HfO2 (Pca21), interstitial Sn, in the lowest form on its migration path by PBEsol (remark: depends on the cell's size; not checked against measurements) → ΔV_rel (q = +4, E_F = E_V) 27.7 Å³, charge-state +4 relaxation volume, Fermi level pinned to the conduction band edge 35.0 Å³
α-aluminum, substitutional palladium atom (Pd_Al) by RPBE (remark: the same calculation in PBEsol missed its lab check) → V_rel -5.2 Å³, slope of the defect formation energy versus biaxial strain in the (111) plane (tensile positive) 26 meV/%, dE_f/dε (uniaxial stress ∥ [100], tensile ε > 0) 7 meV/%
bixbyite In2O3 (Ia-3), Ga on In's site next to a vacancy of In, in the lowest form on its migration path by r²SCAN (remark: a rival form or path lies close; an unsure charge correction; not checked against measurements) → ΔV_rel (q = -3, E_F = E_V) -2.3 Å³, charge-state -3 relaxation volume, Fermi level pinned to the conduction band edge -18.6 Å³
L12 scandium trialuminide (Pm-3m), titanium substitutional on scandium (Ti_Sc) by r²SCAN (remark: not checked against measurements) → V_rel -7.0 Å³, slope of the defect formation energy versus biaxial strain in the (001) plane (tensile positive) 65 meV/%, dE_f/dε (uniaxial stress ∥ [100], tensile ε > 0) 27 meV/%
silicon-I, interstitial aluminum (Al_i), lowest-energy configuration for each charge state by DD-r2SCAN → ΔV_rel (q = +1, E_F = E_V) 12.0 Å³, charge-state +1 relaxation volume, Fermi level pinned to the conduction band edge 9.3 Å³, rate of change of the formation energy with equibiaxial tensile strain in (001), charge +1, Fermi level at the top of the valence band -94 meV/%, formation energy change per unit tensile strain under [110] uniaxial stress, q = +1, E_F at the valence band maximum -44 meV/%
pentatungsten trisilicide (W5Si3) (I4/mcm), tungsten vacancy (V_W), W on Wyckoff site 16k by r²SCAN → relaxation volume V_rel calculated with a supercell of 192 lattice sites -3.8 Å³, distance from the vacancy to the nearest Si atom 2.36 angstrom
boron nitride (BN) (F-43m), carbon–vacancy complex (C_B–V_B), lowest-energy configuration for each charge state by r²SCAN (remark: not checked against measurements) → ΔV_rel (q = -1, E_F = E_V) 0.3 Å³, charge-state -1 relaxation volume, Fermi level pinned to the conduction band edge -0.2 Å³, min. slope of formation energy vs. (001) biaxial tensile strain across orientational variants of the defect, q = -1, E_F = VBM -72 meV/%, upper bound over defect orientations of the formation energy change per unit tensile biaxial strain in the (001) plane, charge -1, Fermi level at VBM 17 meV/%, minimum ∂E_form/∂ε over orientations, uniaxial tension along [110] with lateral relaxation, charge state -1, Fermi level at E_v -38 meV/%, formation energy change per unit tensile strain under [110] uniaxial stress, highest value over orientations, q = -1, E_F at the valence band maximum 38 meV/%
α-quartz SiO2 (P3221), Cr on Si's site, in its lowest form at each charge by DD-r2SCAN (remark: not checked against measurements) → ΔV_rel (q = +1, E_F = E_V) -1.6 Å³, charge-state +1 relaxation volume, Fermi level pinned to the conduction band edge 19.1 Å³
B20 CoSi (P213), Rh on Co's site by r²SCAN (remark: not checked against measurements) → V_rel 5.3 Å³, slope of the defect formation energy versus biaxial strain in the (001) plane (tensile positive) -102 meV/%, dE_f/dε (uniaxial stress ∥ [100], tensile ε > 0) -37 meV/%
4H-silicon carbide, oxygen–fluorine complex (O_C–F_i), lowest-energy configuration for each charge state by DD-r2SCAN (remark: not checked against measurements) → relaxation volume in charge state 0 10.9 Å³, strain derivative of the formation energy in charge state 0 under tensile biaxial strain in the (001) plane -233 meV/%, rate of change of the formation energy with uniaxial-stress tensile strain along [100], q = 0, lowest value over orientations -133 meV/%, dE_f/dε for uniaxial stress ∥ [100] (ε > 0 in tension, q = 0, max. over orientations) -13 meV/%
ruthenium (Ru) (P63/mmc), substitutional manganese atom (Mn_Ru) by r²SCAN (remark: it's magnetic in only some functionals) → relaxation volume V_rel calculated with a supercell of 216 lattice sites -0.3 Å³, minimum interatomic distance between the defect atom and Ru 2.65 angstrom, Bader charge of the Mn defect atom 0.70 e, on-site magnetic moment of the Mn point defect, component along the net moment of the supercell 3.10 μ_B
ordered Hf0.5Zr0.5O2 (Pc), aluminum–carbon complex (Al_Zr–C_O), chemically ordered alloy, most stable configuration at every charge state by DD-r2SCAN (remark: not checked against measurements) → relaxation volume in charge state 0 3.9 Å³
indium phosphide (InP) (F-43m), substitutional N on the P site at the (111) intrinsic stacking fault, defect charge of 0 by r2SCAN (VASP) → ΔV_rel at a site remote from the fault plane -25.1 Å³
InGaZnO4 (P2/m), Li on Zn's site next to Si on Ga's site, with its cations ordered, in its lowest form at each charge by r²SCAN (remark: not checked against measurements) → relaxation volume in charge state 0 -4.8 Å³, strain derivative of the formation energy in charge state 0 under tensile biaxial strain in the (001) plane 113 meV/%, dE_f/dε (uniaxial stress ∥ [100], tensile ε > 0, q = 0) 15 meV/%
β-Si3N4 (P63/m), B on Si's site next to C on Si's site, in its lowest form at each charge by HSE06 (remark: the pair may not be bound; not checked against measurements) → ΔV_rel (q = -1, E_F = E_V) -18.3 Å³, charge-state -1 relaxation volume, Fermi level pinned to the conduction band edge -20.5 Å³, rate of change of the formation energy with equibiaxial tensile strain in (001), charge -1, Fermi level at the top of the valence band 466 meV/%, minimum ∂E_form/∂ε over orientations, uniaxial tension along [100] with lateral relaxation, charge state -1, Fermi level at E_v 124 meV/%, formation energy change per unit tensile strain under [100] uniaxial stress, highest value over orientations, q = -1, E_F at the valence band maximum 150 meV/%
carbon (C) (Fd-3m), substitutional gold atom (Au_C), lowest-energy configuration for each charge state by r²SCAN → relaxation volume in charge state 0 15.8 Å³, strain derivative of the formation energy in charge state 0 under tensile biaxial strain in the (001) plane -794 meV/%, dE_f/dε (uniaxial stress ∥ [110], tensile ε > 0, q = 0) -392 meV/%
α-gallium nitride, arsenic substitutional on gallium (As_Ga), lowest-energy configuration for each charge state by HSE06 (remark: not checked against measurements) → relaxation volume in charge state 0 5.8 Å³, strain derivative of the formation energy in charge state 0 under tensile biaxial strain in the (001) plane 10 meV/%, dE_f/dε (uniaxial stress ∥ [100], tensile ε > 0, q = 0) 3 meV/%
vanadium aluminum carbide (V2AlC) (P63/mmc), interstitial hydrogen (H_i), a further low-energy site, H surrounded by 1 Al and 3 V, offset 1.53 Å from the closest undisplaced Al position by r²SCAN (remark: rough, from a coarse k-mesh) → V_rel 1.9 Å³
α-titanium, substitutional platinum atom (Pt_Ti) by RPBE (remark: the same calculation in PBEsol missed its lab check) → V_rel -4.7 Å³, slope of the defect formation energy versus biaxial strain in the (001) plane (tensile positive) 42 meV/%, dE_f/dε (uniaxial stress ∥ [100], tensile ε > 0) 13 meV/%
B4 zinc oxide, oxygen–zinc divacancy (V_O–V_Zn), lowest-energy configuration for each charge state by HSEsol (remark: not checked against measurements) → ΔV_rel (q = +2, E_F = E_V) 14.1 Å³, charge-state +2 relaxation volume, Fermi level pinned to the conduction band edge 18.8 Å³, rate of change of the formation energy with equibiaxial tensile strain in (001), charge +2, Fermi level at the top of the valence band -197 meV/%, minimum ∂E_form/∂ε over orientations, uniaxial tension along [100] with lateral relaxation, charge state +2, Fermi level at E_v -57 meV/%, formation energy change per unit tensile strain under [100] uniaxial stress, highest value over orientations, q = +2, E_F at the valence band maximum -49 meV/%
CuAu-type In0.5Ga0.5As, interstitial zirconium (Zr_i), ordered phase of the alloy, lowest-energy point on the hopping path by HSE06 (remark: not checked against measurements) → ΔV_rel (q = +2, E_F = E_V) 35.0 Å³, charge-state +2 relaxation volume, Fermi level pinned to the conduction band edge 68.2 Å³
fcc Ir (Fm-3m), Rh on Ir's site by RPBE (remark: the same calculation in PBEsol missed its lab check) → V_rel -0.4 Å³, slope of the defect formation energy versus biaxial strain in the (111) plane (tensile positive) 14 meV/%, dE_f/dε (uniaxial stress ∥ [100], tensile ε > 0) 4 meV/%
AlCu (C2/m), ruthenium substitutional on copper (Ru_Cu), Cu site, Wyckoff position 4i, nearest neighbor Al at 2.38 Å, β = 125° by r²SCAN → relaxation volume V_rel calculated with a supercell of 240 lattice sites 4.4 Å³, minimum interatomic distance between the defect atom and Al 2.39 angstrom, Bader charge of the Ru defect atom -3.78 e
alpha-alumina (R-3c), fluorine–nitrogen complex (F_O–N_O), lowest-energy configuration for each charge state by r²SCAN (remark: the pair may not be bound; not checked against measurements) → ΔV_rel (q = +2, E_F = E_V) 6.4 Å³, charge-state +2 relaxation volume, Fermi level pinned to the conduction band edge 22.3 Å³, rate of change of the formation energy with equibiaxial tensile strain in (001), charge +2, Fermi level at the top of the valence band -37 meV/%, minimum ∂E_form/∂ε over orientations, uniaxial tension along [100] with lateral relaxation, charge state +2, Fermi level at E_v -23 meV/%, formation energy change per unit tensile strain under [100] uniaxial stress, highest value over orientations, q = +2, E_F at the valence band maximum 5 meV/%
m-zirconia, lithium substitutional on zirconium (Li_Zr), lowest-energy configuration for each charge state by r²SCAN (remark: not checked against measurements) → ΔV_rel (q = -3, E_F = E_V) 6.4 Å³, charge-state -3 relaxation volume, Fermi level pinned to the conduction band edge 6.1 Å³, rate of change of the formation energy with equibiaxial tensile strain in (001), charge -3, Fermi level at the top of the valence band -145 meV/%, formation energy change per unit tensile strain under [100] uniaxial stress, q = -3, E_F at the valence band maximum -138 meV/%
fluorite-type nickel disilicide, nickel on the silicon site (Ni_Si) by PBEsol (remark: not checked against measurements) → V_rel -7.5 Å³, slope of the defect formation energy versus biaxial strain in the (001) plane (tensile positive) 43 meV/%, dE_f/dε (uniaxial stress ∥ [100], tensile ε > 0) 13 meV/%
fluorite-type CoSi2 (Fm-3m), As on Si's site by RPBE (remark: not checked against measurements) → V_rel 3.3 Å³, slope of the defect formation energy versus biaxial strain in the (001) plane (tensile positive) -26 meV/%, dE_f/dε (uniaxial stress ∥ [100], tensile ε > 0) -8 meV/%
CuAl2 (I4/mcm), interstitial Br, most stable site, Br next to 4 Al and 4 Cu, host Al displaced off the lattice sites by r²SCAN (remark: rough, from a coarse k-mesh) → V_rel 35.2 Å³
titanium disilicide (TiSi2) (Fddd), molybdenum substitutional on silicon (Mo_Si), a < b < c axis setting by r²SCAN → relaxation volume V_rel calculated with a supercell of 192 lattice sites 5.6 Å³, minimum interatomic distance between the defect atom and Ti 2.57 angstrom, off-centre displacement of the Mo defect atom from its site 0.26 angstrom, Bader charge of the Mo defect atom -0.15 e
monoclinic gallium oxide, nickel substitutional on gallium (Ni_Ga), lowest-energy configuration for each charge state by DD-r2SCAN (remark: not checked against measurements) → ΔV_rel (q = +1, E_F = E_V) -5.3 Å³, charge-state +1 relaxation volume, Fermi level pinned to the conduction band edge 1.9 Å³, rate of change of the formation energy with equibiaxial tensile strain in (001), charge +1, Fermi level at the top of the valence band 109 meV/%, formation energy change per unit tensile strain under [100] uniaxial stress, q = +1, E_F at the valence band maximum 35 meV/%
zircon-type ZrSiO4, oxygen–silicon divacancy (V_O–V_Si), lowest-energy configuration for each charge state by HSE06 (remark: not checked against measurements) → ΔV_rel (q = -2, E_F = E_V) 6.8 Å³, charge-state -2 relaxation volume, Fermi level pinned to the conduction band edge -2.0 Å³, rate of change of the formation energy with equibiaxial tensile strain in (001), charge -2, Fermi level at the top of the valence band -103 meV/%, minimum ∂E_form/∂ε over orientations, uniaxial tension along [100] with lateral relaxation, charge state -2, Fermi level at E_v -90 meV/%, formation energy change per unit tensile strain under [100] uniaxial stress, highest value over orientations, q = -2, E_F at the valence band maximum -8 meV/%
MnP-type nickel monosilicide (Pnma), interstitial oxygen (O_i), ground-state configuration along the migration path by PBEsol (remark: a rival form or path lies close; not checked against measurements) → V_rel 10.1 Å³